First-principles data

the reactant complex of the gas-phase ligand exchange MoO2Cl2 + Al(N(CH3)2)3 → MoO2(N(CH3)2)Cl + Al(N(CH3)2)2Cl (singlet) was studied in ωB97X-D3(BJ), where its Al-Cl distance (bond that the reaction forms) equals 4.60 Å and its Al-Cl Mayer bond order (bond that the reaction forms) equals 0.00.
Within DFT-r2SCAN, an In atom (with a share of the trapped electrons; neighbours O at 2.14, 2.17, 2.28, 2.28 and 2.43 Å; nearest metal Zn at 2.78 Å; 1.8 Å from the defect) at an O vacancy (charge 0; the missing O was bonded to 2 In and 1 Zn; nearest metals In at 1.7 Å, Zn at 1.7 Å, In at 1.8 Å, Zn at 3.4 Å and Zn at 3.5 Å) in amorphous InZnO_x (In/Zn = 1/1) (remark: a learned potential made the glass) is found to have a gain of s electrons in the atom's sphere (relative to the same atom without the defect) of 0.05.
An In atom (bonded to 5 O at 2.05 to 2.22 Å) in amorphous InGaO_x (In/Ga = 1/1) (defect-free, quenched sample 4) was studied in DFT-r2SCAN (remark: such values missed their lab check, which had only other elements; a learned potential made the glass), where its quadrupole coupling C_Q of ¹¹⁵In equals 237 MHz and its field-gradient asymmetry η equals 0.24.
Within transition-state theory on optB88-vdW//r²SCAN+rVV10, the reaction Ru(EtCp)2 → C14H17Ru* + H* (by C-H scission; Ru(EtCp)2 = bis(ethylcyclopentadienyl)ruthenium) at a full inhibitor layer of 3-hexyne (bound by hexyne → C6H9* + ½ H2; 3.4 per nm²), less one molecule per cell, on clean W(110) surface (1.48 nm² cell, gas at 10 Pa) (remark: not checked against measurements; assumes that the H is carried off; with estimated vibrations) is found to have a log10 of the net rate per site in s⁻¹, ignoring competing reactions (150 °C) of 0.1, a log10 of the net rate per site in s⁻¹, ignoring competing reactions (250 °C) of -0.3 and a log10 of the net rate per site in s⁻¹, ignoring competing reactions (350 °C) of -0.5.
Within rev-vdW-DF2, MoOI(ads) on Mo(110) (remark: this method missed its lab check) is found to have an adsorption energy (negative if bound) of -6.57 eV and a formation energy (against Mo(s), HI(g), H2O(g) and H2(g)) of -3.14 eV.
Within RPBE on rescaled rev-vdW-DF2 geometries, F-doped Ru(101̄0) (one substitutional F in the topmost layer) (F relaxes off the site) (remark: the same calculation in rev-vdW-DF2 missed its lab check on pure metals) is found to have a substitution energy (F taken from gaseous HF minus ½ H2, Ru returned to solid Ru) of 0.57 eV and a segregation energy (from the like site 4.6 Å deep, negative if this site is favored) of -4.07 eV.
Within r²SCAN+rVV10 on rescaled rev-vdW-DF2 geometries, Br in place of one Ni atom 0.2 Å below the Al/Ni-terminated NiAl(110) surface (Br relaxes off the site) (remark: the same calculation in rev-vdW-DF2 missed its lab check on pure metals) is found to have a substitution energy (Br taken from gaseous HBr minus ½ H2, Ni returned to ferromagnetic solid Ni) of -0.66 eV and a segregation energy (from the like site 4.2 Å deep, negative if this site is favored) of -6.12 eV.
Interstitial H next to interstitial N in monoclinic HfO2 [P21/c] (charge +1, spin 1/2, about C1 symmetry, nucleus: O with 4 Hf at 2.15 to 2.27 Å, 2.58 Å from the atom with the most spin) was studied in r²SCAN on HSE06 geometries (remark: this charge is never the stable one), where its quadrupole coupling eQVzz/h of ¹⁷O equals -0.72 MHz and its net spin on the atom (in its Voronoi cell) equals 0.040 electrons.
Within HSE06 ΔSCF on r²SCAN geometries, a substitutional bismuth dopant adjacent to a substitutional germanium dopant in diamond cubic silicon (charge +1, atom: Bi with 3 Si at 2.62 Å and 1 Ge at 2.66 Å, part of the defect) (remark: such values missed their lab check, which had only other elements; one k-point can split like atoms by about 0.3 eV; the frozen core may make Bi's shifts too large) is found to have a core-level Bi 4f binding-energy shift (relative to Bi on Si's site at charge +1) of -0.04 eV.
Within transition-state theory on r²SCAN+rVV10, the reaction [C6H5N]H* + MoO2Cl2 → [C6H5N]MoO2Cl* + HCl at a full inhibitor layer of aniline (bound by aniline + OH* → C6H6N* + H2O; 4.5 per nm²), less one molecule per cell, on OH-terminated amorphous Al₂O₃ (7.2 OH nm⁻²) (1.11 nm² cell, gas at 10 Pa) (remark: not checked against measurements; one patch of a glass that a learned potential made; the slab has a lower form; with estimated vibrations) is found to have a log10 of the net rate per site in s⁻¹, ignoring competing reactions (250 °C) of -1.8, a log10 of the net rate per site in s⁻¹, ignoring competing reactions (400 °C) of -1.7 and a log10 of the net rate per site in s⁻¹, ignoring competing reactions (550 °C) of -1.6.
The reaction [C12H28NSi]* + Hf(NMe2)4 → NMe2* + [C12H28NSi]Hf(NMe2)3* (Hf(NMe2)4 = tetrakis(dimethylamido)hafnium) at a full inhibitor layer of (dimethylamino)dimethyl(octyl)silane (bound by SiMe2(nOct)(NMe2) → SiC12H28N* + ½ H2; 1.3 per nm²) on bare Cu(111) (1.48 nm² cell, gas at 10 Pa) was studied in transition-state theory on r²SCAN+rVV10 (remark: not checked against measurements; an unconfirmed saddle; the product can fall back, so it assumes a further step that takes 1 s; with estimated vibrations), where its log10 of the net rate per site in s⁻¹, ignoring competing reactions (150 °C) equals -24.1, its log10 of the net rate per site in s⁻¹, ignoring competing reactions (250 °C) equals -23.0 and its log10 of the net rate per site in s⁻¹, ignoring competing reactions (350 °C) equals -22.3.
Within r²SCAN+rVV10, a polar o-phase (Pca21) ZrO₂ (111) film with 5 layers of metal ions and vacuum on both sides (polar axis c, with 2 H2O taken up on each face and 1 × (H⁺ taken off on the positive face and H⁺ added on the negative face) per 46 Å² cell) (remark: not checked against measurements) is found to have a mean bond length of OH bound to 2 cations (at the polarization's negative face) of 2.21 Å, a mean Bader charge of OH bound to 2 cations (at the polarization's negative face) of -0.70 e, a mean bond length of H2O bound to 1 cation (at the polarization's negative face) of 2.32 Å and a mean Bader charge of H2O bound to 1 cation (at the polarization's negative face) of 0.02 e.
A substitutional silver dopant in germanium-I (net spin 1 μB at charge 0 and 2 μB at charge -1) was studied in DFT-r2SCAN (remark: the spin is unsure; depends on the cell's size; this method missed its lab check), where its transition level above valence band (0/-1) equals 0.18 eV and its transition level below conduction band (0/-1) equals 0.26 eV. In the lab, Ge (Fd-3m) shows a defect level above the valence band of 0.13 eV (for Ag, acceptor, first level) and a defect level below the conduction band of 0.09 eV (for Ag, acceptor).
A Ga atom (bonded to 4 O at 1.82 to 1.85 Å) in amorphous InGaZnO4 of low density (5.24 g/cm³) (defect-free, quenched sample 7) was studied in HSE06 on r²SCAN geometries (remark: such values missed their lab check; a learned potential made the glass; the sign means little, as η is near 1), where its quadrupole coupling C_Q of ⁷¹Ga equals -9.8 MHz.
Within LAK + Boltzmann transport with a constant relaxation time, B20 RhGe [P213] (r2SCAN structure) (remark: the same calculation in r2SCAN missed its lab check on Hall coefficients for a constant mean free path; the mean Hall coefficient's sign depends on the scattering that is assumed) is found to have an ordinary weak-field Hall coefficient at 295 K (negative if electron-like) of 11.7 ×10⁻¹⁰ m³/C.
Within DFT-r2SCAN, an H atom (of a hydroxyl; nearest O at 0.970 and 1.93 Å; its O has In at 2.23 Å (which has 6 O), In at 2.28 Å (6 O), In at 2.38 Å (6 O), In at 2.58 Å (6 O)) at interstitial H (charge +1; as a hydroxyl; nearest metals In at 2.5 Å, In at 2.5 Å, In at 2.6 Å, In at 2.7 Å and In at 2.8 Å) in amorphous In₂O₃ (remark: such values missed their lab check, which had only other elements; a learned potential made the glass) is found to have a quadrupole coupling C_Q of ²H of 0.275 MHz and a field-gradient asymmetry η of 0.02.